Si3N4 on polar GaN surfaces, interstitial H (charge +1; 5.2 Å into the GaN from the interface at the N face (000-1) of GaN; nearest its centre are H at 0.0 Å, N at 1.0 Å and Ga at 1.9 Å) in a stack / PBEsol on HSE06 geometries (remark: atoms' shifts narrowly missed their lab check; one small model of the interface) / defect-induced N 1s BE shift in the initial-state approximation (one atom, 1.0 Å from the defect center) 0.75 eV / defect-induced Ga 2p BE shift in the initial-state approximation (one atom, 1.9 Å from the defect center) 1.28 eV / defect-induced Ga 2p BE shift without final-state effects (mean of 2 atoms 2.3 Å from the defect center) 0.39 eV / defect-induced N 1s BE shift in the initial-state approximation (one atom, 2.5 Å from the defect center) 0.70 eV / defect-induced Ga 2p BE shift in the initial-state approximation (one atom, 2.5 Å from the defect center) 0.42 eV / defect-induced N 1s BE shift in the initial-state approximation (one atom, 2.6 Å from the defect center) 0.66 eV